First-principles data

Mn23Be6 (R3m, #160) was studied in r2SCAN meta-GGA, where its bulk modulus equals 81 GPa.
Within DFT (PBEsol), Mn2FeS3 (P4/nmm) is found to have a bulk modulus of 44 GPa.
MnTiN2 (P3m1, #156) was studied in r2SCAN meta-GGA, where its bulk modulus equals 195 GPa.
Experimentally, MnFe2O4 (spinel, Fd-3m) has a bulk modulus of 185 GPa. Within r2SCAN meta-GGA, MnFe2O4 (R-3) is found to have a bulk modulus of 115 GPa.